First-principles data

[r2SCAN molecular dynamics] F/Mo(110) at a coverage of 7.2 atoms/nm², recoil ejection of MoF from the surface, collective kick of the MoF unit (shared ligands in) along the surface normal, outward, 10 Mo–Mo, 1 Mo–F and 2 F–Mo bonds to the surface, Mo at −1.40 Å relative to the highest atom, 0.84 nm² cell, 0 K, one 9.206 eV trajectory: force pulling the MoF back (at 158.82 fs) = 0.80 eV/Å, force pulling the MoF back (at 211.13 fs) = 0.52 eV/Å, force pulling the MoF back (at 279.78 fs) = 0.24 eV/Å